First-principles data

Task: estimate the DFT (PBE) result for the (001) surface of C54 TiSi2 [Fddd] (6.4 Å film).
Answer: γ_surf 1.92 J m⁻²

Q: What does DFT (PBEsol) give for the (10-10) surface of dhcp K [P63/mmc] (16.3 Å film) (remark: doubtful: it includes the strain energy of another functional's geometry)?
A: The γ_surf is 0.12 J m⁻².
As measured, K (bcc, Im-3m) has a mean surface energy of 0.149 J/m².

Q: What does SevenNet-l3i5 (machine-learned potential) give for a (10-10) slab of Ti-Nb-Ru-Al compound TiNbRu4Al2 [R-3m] (5.0 Å film)?
A: The γ_surf is 2.42 J m⁻².

Q: What does DFT (PBEsol) give for a (100) slab of alpha-CdSO4 (6.6 Å film) (remark: doubtful: it includes the strain energy of another functional's geometry)?
A: The γ_surf is 0.52 J m⁻².

Q: What does PBE+D3(BJ) give for a (11-20) slab of InGa2AsSb2 [P3m1] (8.6 Å film) (remark: doubtful: it includes the strain energy of another functional's geometry)?
A: The γ_surf is 0.64 J m⁻².

Task: estimate the SevenNet-0 (machine-learned potential) result for a (010) slab of TiNbSi4 (titanium niobium silicide) [Amm2] (5.3 Å film).
Answer: γ_surf 1.73 J m⁻²

Task: estimate the SevenNet-l3i5 (machine-learned potential) result for a (110) slab of PtNiSi (platinum nickel silicide) [F-43m] (3.9 Å film).
Answer: γ_surf 1.35 J m⁻²

Task: estimate the DFT (PBE) result for the (11-20) surface of In3P2As [P3m1] (6.4 Å film).
Answer: γ_surf 0.57 J m⁻²

Task: estimate the DFT (PBEsol) result for a (010) slab of AlB2N3 [Cc] (4.0 Å film).
Answer: γ_surf 2.63 J m⁻²

Q: What does DFT (PBEsol) give for a (001) slab of cubic V4GaS8 (14.4 Å film)?
A: The γ_surf is 0.38 J m⁻².

Q: What does DFT (PBE) give for the (100) surface of Pb5Se3Te2 [C2/m] (19.4 Å film)?
A: The γ_surf is 0.33 J m⁻².

Q: What does optB88-vdW give for a (11-20) slab of InAlAsSb [R3m] (6.5 Å film) (remark: doubtful: it includes the strain energy of another functional's geometry)?
A: The γ_surf is 0.53 J m⁻².

Q: What does rigid-ion Morse (force field) give for the (11-20) surface of alpha-LiAlO2 [R-3m] (5.6 Å film)?
A: The γ_surf is 2.58 J m⁻².

Q: What does DFT (PBEsol) give for the (11-20) surface of Ga2AlP3 [P3m1] (5.8 Å film)?
A: The γ_surf is 0.97 J m⁻².

Task: estimate the PET-OMAD-S (machine-learned potential) result for a (100) slab of Pb7S6Se [C2/m] (8.6 Å film).
Answer: γ_surf 0.47 J m⁻²

Task: estimate the MEAM (force field) result for a (110) slab of AlN (aluminum nitride) [Fm-3m] (17.2 Å film).
Answer: γ_surf 2.70 J m⁻²

Q: What does PET-OMat-S (machine-learned potential) give for the (100) surface of In2Al5 [C2/m] (8.9 Å film)?
A: The γ_surf is 0.72 J m⁻².

Q: What does PET-OMat-S+D3(BJ) (machine-learned potential) give for a (11-20) slab of ZnLa2P2Te [P-6m2] (4.6 Å film)?
A: The γ_surf is 0.67 J m⁻².

Task: estimate the rigid-ion Morse (force field) result for a (001) slab of MgSn2O5 (magnesium tin oxide) [Cmcm] (15.3 Å film).
Answer: γ_surf 2.00 J m⁻²

Task: estimate the SevenNet-0 (machine-learned potential) result for a (11-20) slab of HfSiC2 [P3m1] (8.3 Å film).
Answer: γ_surf 1.95 J m⁻²

Q: What does DFT (PBEsol) give for a (010) slab of Cd2ZnS2Se [Imm2] (12.2 Å film)?
A: The γ_surf is 0.44 J m⁻².

Task: estimate the RPBE result for a (100) slab of PtNiSi2 (platinum nickel silicide) [Pmn21] (3.5 Å film) (remark: doubtful: it includes the strain energy of another functional's geometry).
Answer: γ_surf 1.41 J m⁻²

Q: What does rigid-ion Morse (force field) give for the (010) surface of ZrTiO4 [P21212] (10.3 Å film)?
A: The γ_surf is 1.93 J m⁻².

Task: estimate the DFT-LDA result for a (11-20) slab of B2AsSb [R3m] (5.3 Å film) (remark: doubtful: it includes the strain energy of another functional's geometry).
Answer: γ_surf 1.53 J m⁻²

Task: estimate the PET-OMat-S (machine-learned potential) result for a (100) slab of Si3C2Ge [C2] (10.2 Å film).
Answer: γ_surf 0.93 J m⁻²

Q: What does SevenNet-0 (machine-learned potential) give for the (001) surface of Nb4AlTe8 [F-43m] (5.6 Å film)?
A: The γ_surf is 0.12 J m⁻².

Q: What does DFT (PBEsol) give for a (001) slab of orthorhombic perovskite SrZrO3 [Pnma] (5.8 Å film)?
A: The γ_surf is 1.14 J m⁻².

Task: estimate the MACE-MPA-0 (machine-learned potential) result for the (001) surface of FeGa3 [P42/mnm] (9.7 Å film).
Answer: γ_surf 1.27 J m⁻²

Q: What does DFT (PBE) give for a (001) slab of rock-salt ScSb [Fm-3m] (11.8 Å film)?
A: The γ_surf is 0.52 J m⁻².

Task: estimate the DFT-LDA result for a (100) slab of layered perovskite KLaTiO4 (7.6 Å film) (remark: doubtful: it includes the strain energy of another functional's geometry).
Answer: γ_surf 1.07 J m⁻²

Q: What does MACE-MPA-0 (machine-learned potential) give for a (11-20) slab of CdZnSSe [P3m1] (6.1 Å film)?
A: The γ_surf is 0.22 J m⁻².

Q: What does LDA (VWN) give for a (111) slab of NiSi2 (nickel silicide) [Fm-3m] (15.6 Å film) (remark: doubtful: it includes the strain energy of another functional's geometry)?
A: The γ_surf is 1.30 J m⁻².